Computed values

Compound, Space group, System, Method, Remark, Result
GeSiO4, Pmn21, "(100) surface, 4.1 Å film", DFT (LDA), -, mean distance to the nearest neighbour 1.678 Å; distance between the film's outermost nuclei 4.700 Å; shortest distance between two atoms 1.520 Å
monoclinic In2Ga3P5(010) surface, Cm, 4.0 Å slab, HSE06@PBE, -, electron affinity 3.38 eV
GeSb2Se4, R3m, "sheet, 2 layers", DFT (LDA), -, cleavage energy 0.38 J/m²
cubic gallium nitride(110) surface, -, 20.7 Å slab, optB86b-vdW, doubtful: it includes the strain energy of another functional's geometry, surface energy 2.10 J/m²
orthorhombic InAl4As4Sb(010) surface, Imm2, 8.2 Å slab, PBE+D4, -, electron affinity 4.15 eV
rhombohedral ThB2C, R-3m, "nitrogen-on-boron substitution, site fraction 1/12", r²SCAN+D3(BJ), -, substitution energy 1.84 eV
rhombohedral ScGaO3(11-20) surface, R3c, 7.8 Å slab, DFT-PBE, -, mean distance to the nearest neighbour 1.936 Å; distance between the film's outermost nuclei 7.087 Å; shortest distance between two atoms 1.814 Å
Pb2SSe, -, sheet, DFT (LDA), doubtful, ionization energy 4.50 eV